1. triclinic Na2AmF6 (space group P-1): DFT (r2SCAN) calculated smallest direct gap 0.70 eV, calculated band gap in the presence of spin-orbit coupling 0.58 eV
2. trigonal LaGaIrO6 (space group P-31c): DFT (r2SCAN) mean Bader effective charge QB of La 2.30 e, mean Bader effective charge QB of Ga 2.00 e, mean Bader effective charge QB of Ir 2.30 e, mean Bader effective charge QB of O -1.10 e
3. Y2IrSn2 (space group C2/m): DFT (r2SCAN) formation energy -0.9 eV atom⁻¹
4. tetragonal Ba2PtAu3Sn4 (space group P-4m2): DFT (r2SCAN) unscreened Drude ħω_p 4.70 eV, minimum Drude plasma frequency over polarization directions 3.07 eV, first (lowest) plasmon energy 11.26 eV, plasmonic figure of merit −ε′/ε″ at 633 nm 0.39, percentage of solar radiation absorbed by an opaque slab 39 %, visible light transmission (VLT) through a 10 nm film 34 %